Mo1 Sn1 Te4 (P2/m, No. 10) by rev-vdW-DF2 -> mean distance d_avg of the 6 nearest atoms from the Mo site 2.738 Å